DFT results

Crystal  Space group  Case  experiment  Method  Remark  Calculated band gap [eV]
SrNi4In2  I4/mcm  -  -  r²SCAN  -  0.00
GdVO3  Pnma  (100) surface, 8.4 Å film  -  GGA-PBEsol  not the ground state  0.00
Ru-Zn compound RuZn4  I4/m  (110)-oriented surface, 8.8 Å thick  -  HISS  -  0.00
Ca3WN3 (calcium tungsten nitride)  P63/m  (0001)-oriented surface, 5.0 Å thick  -  HSE  -  0.00
Sr-Pd-Ag compound Sr2PdAg  P21/m  -  -  HSE  -  0.00
RbHgF2Br  P21/m  -  -  GGA-PBEsol  -  2.51
ordered Mg2In2.5Ga0.5(001) surface  P-1  13.5 Å thick  -  HSE  -  0.00
In3Ga3STe5  Cm  sheet, 1 ML  -  HSE06+D3(BJ)  -  1.87
CsCl-type LaTl(110) surface  Pm-3m  8.3 Å thick  -  HSE  -  0.00
B1 YS(001) surface  -  16.4 Å thick  bulk YS (Fm-3m): band gap 0 eV (a metal, no gap)  LDA  -  0.00
Ti2Sn  -  (10-10) film, about 8 Å thick, with Pb for the outermost Sn  -  GGA-PBEsol  -  0.00
IrIn2O6  P42/mnm  (001) surface, 4.9 Å film  -  HSE  doubtful  0.81